Computed values

According to r2SCAN, the recoil ejection of In from the surface of rearranged form of amorphous InGaZnO4 with OH (kick along the outward normal to the In atom, which has 6 In-O bonds to the surface and lies 2.19 Å below the highest atom, 1.16 nm² cell at 0 K) (remark: a learned potential made the glass) has a mean indium-oxygen bond length to the surface before the kick of 2.20 angstrom, an atoms-in-molecules (AIM) charge on the kicked In before the impulse of 1.96 e and a mean Bader charge on the bonded O neighbors before the kick of -1.30 e.